Computed values

With rev-vdW-DF2, we obtain for Ir(hfac)(CO)2 adsorbed on Ir(111) precovered with 15.5 Zn per nm² (1.61 nm² cell, hfac: hexafluoroacetylacetonate) a Bader net charge Q_ads of -1.47 e, a change in surface work function after adsorption of 0.56 eV and a highest harmonic wavenumber of the adsorbate of 3099 cm-1.
Calculations on CH3C(O)2CHC(CH3)O on the (100) surface of rhodium with rev-vdW-DF2 yield a Bader net charge Q_ads of -1.21 e, a ΔΦ upon adsorption (1 adsorbate per 1.16 nm²) of -0.64 eV and a highest harmonic wavenumber of the adsorbate of 3038 cm-1.